{"compound": "(101̄0) AlHf₂N MAX phase surface", "space_group": "P6₃/mmc, #194", "method": "DFT (r2SCAN)", "surface energy σ [J m-2]": 1.74}
{"compound": "Fe₂Y₂Si₂B", "space_group": "C2/m, #12", "method": "DFT (r2SCAN)", "maximum local magnetic moment [Bohr magnetons]": 1.15, "J_s [T]": 0.00, "magnitude of the spin polarisation of the Fermi-level density of states [%]": 0.00, "energy of the lowest non-ferromagnetic order relative to the ferromagnetic state [meV per magnetic atom]": -29}